DFT results

r2SCAN-D4//ωB97X-D3(BJ) run on gas-phase dissociative electron attachment e⁻ + ZrF(NMe2) → ZrF⁻ + NMe2 (remark: not checked against measurements; a ground state's spin is unsure) finished: thermochemical threshold energy at 0 K = 3.00 eV
B2GP-PLYP-D3(BJ)//ωB97X-D3(BJ) run on electron-attachment-induced cleavage of vapor-phase SiHF into neutral SiH and the atomic fluorine anion (remark: not checked against measurements) finished: thermochemical threshold energy at 0 K = 2.75 eV
PBE0-D3(BJ)//ωB97X-D3(BJ) run on dissociative electron attachment to gas-phase La(OH)2 forming OH⁻ and La(OH) (remark: not checked against measurements) finished: thermochemical threshold energy at 0 K = 3.54 eV
PBE0-D3(BJ)//ωB97X-D3(BJ) run on NH2⁺ + AsH2 + 2e⁻ fragmentation channel of gas-phase AsH2(NH2) under electron impact (remark: not checked against measurements) finished: thermochemical threshold energy at 0 K = 13.73 eV
ωB97M-V//ωB97X-D3(BJ) run on gas-phase dissociative electron attachment e⁻ + SiH2(OtBu) → SiH(OtBu)⁻ + H (remark: not checked against measurements) finished: thermochemical threshold energy at 0 K = 1.94 eV
B2GP-PLYP-D3(BJ)//ωB97X-D3(BJ) run on gas-phase EI fragmentation SiCl3(O2CH) + e⁻ → [O2CH]⁺ (rearrangement ion) + SiCl3 + 2e⁻ (remark: not checked against measurements) finished: thermochemical threshold energy at 0 K = 12.50 eV
r2SCAN-D4//ωB97X-D3(BJ) run on gas-phase EI fragmentation pathway Ni(CO)3(N2) + e⁻ → [Ni(CO)2(N2)]⁺ + CO + 2e⁻ (remark: not checked against measurements; the double hybrid and the other functionals disagree) finished: thermochemical threshold energy at 0 K = 9.75 eV
ωB97M-V//ωB97X-D3(BJ) run on NH2⁺ + CoF2 + 2e⁻ fragmentation channel of gas-phase CoF2(NH2) under electron impact (remark: not checked against measurements) finished: thermochemical threshold energy at 0 K = 12.62 eV
PBE0-D3(BJ)//ωB97X-D3(BJ) run on the gas-phase ion-pair formation e⁻ + SiHF2 → SiF2⁺ + H⁻ + e⁻ (remark: not checked against measurements) finished: thermochemical threshold energy at 0 K = 11.85 eV
ωB97M-V//ωB97X-D3(BJ) run on gas-phase ion-pair dissociation e⁻ + RhI4 → RhI3⁺ (rearranged) + I⁻ + e⁻ (remark: not checked against measurements; a ground state's spin is unsure) finished: thermochemical threshold energy at 0 K = 6.91 eV
PBE0-D3(BJ)//ωB97X-D3(BJ) run on the gas-phase dissociative electron attachment e⁻ + SiCl3(Me-amd) → SiCl2(Me-amd)⁻ (rearranged) + Cl, Me-amd: N,N'-dimethylacetamidinato (remark: not checked against measurements) finished: thermochemical threshold energy at 0 K = 2.54 eV
r2SCAN-D4//ωB97X-D3(BJ) run on the gas-phase ion-pair formation e⁻ + SiHEt2 → SiHEt⁻ + C2H5⁺ + e⁻ (remark: not checked against measurements) finished: thermochemical threshold energy at 0 K = 9.90 eV
B2GP-PLYP-D3(BJ)//ωB97X-D3(BJ) run on CF⁻ production from C2F2 by gas-phase dissociative attachment (neutral fragment CF), parent molecule: difluoroacetylene (remark: not checked against measurements) finished: thermochemical threshold energy at 0 K = 4.48 eV
PBE0-D3(BJ)//ωB97X-D3(BJ) run on the gas-phase dissociative electron attachment e⁻ + PH2(OiPr) → PH2 + OiPr⁻ (remark: not checked against measurements) finished: thermochemical threshold energy at 0 K = 1.60 eV
B2GP-PLYP-D3(BJ)//ωB97X-D3(BJ) run on the gas-phase dissociative ionization e⁻ + LaOF → LaO⁺ + F + 2 e⁻ (remark: not checked against measurements) finished: thermochemical threshold energy at 0 K = 11.33 eV
r2SCAN-D4//ωB97X-D3(BJ) run on electron-attachment-induced cleavage of vapor-phase MoO2S into neutral MoOS and the atomic oxygen anion (remark: not checked against measurements) finished: thermochemical threshold energy at 0 K = 4.53 eV
r2SCAN-D4//ωB97X-D3(BJ) run on gas-phase dissociative ionization e⁻ + WF6(PMe3) → WF6⁺ + PMe3 + 2 e⁻ (remark: not checked against measurements) finished: thermochemical threshold energy at 0 K = 14.41 eV
B2GP-PLYP-D3(BJ)//ωB97X-D3(BJ) run on the gas-phase dissociative ionization e⁻ + ZrCl2(OEt) → ZrCl2 + OEt⁺ (rearranged) + 2 e⁻ (remark: not checked against measurements) finished: thermochemical threshold energy at 0 K = 11.66 eV
B2GP-PLYP-D3(BJ)//ωB97X-D3(BJ) run on gas-phase dissociative electron attachment e⁻ + Hf(OiPr)3 → Hf(OiPr)2⁻ + OiPr (remark: not checked against measurements) finished: thermochemical threshold energy at 0 K = 4.89 eV
CCSD(T)//ωB97X-D3(BJ) run on neutral Cl loss channel in DEA to gaseous SbCl3(OH2) leaving SbCl2(OH2)⁻ as a loosely bound complex (remark: not checked against measurements; a ground state's spin is unsure) finished: thermochemical threshold energy at 0 K = 1.30 eV
CCSD(T)//ωB97X-D3(BJ) run on electron-induced heterolytic cleavage WFCl2 → WFCl⁺ + Cl⁻ in the gas phase (remark: not checked against measurements) finished: thermochemical threshold energy at 0 K = 8.89 eV
CCSD(T)//ωB97X-D3(BJ) run on the gas-phase dissociative ionization e⁻ + Te(NMe2)2 → Te(NMe2) + NMe2⁺ + 2 e⁻ (remark: not checked against measurements; a ground state's spin is unsure; the ion is taken intact, though it has a lower isomer) finished: thermochemical threshold energy at 0 K = 10.79 eV
r2SCAN-D4//ωB97X-D3(BJ) run on the gas-phase dissociative ionization e⁻ + ZrHF3 → ZrHF2⁺ + F + 2 e⁻ (remark: not checked against measurements) finished: thermochemical threshold energy at 0 K = 14.51 eV
ωB97M-V//ωB97X-D3(BJ) run on dissociative attachment (e + MoF → Mo + F⁻, gas phase) (remark: not checked against measurements) finished: thermochemical threshold energy at 0 K = 1.52 eV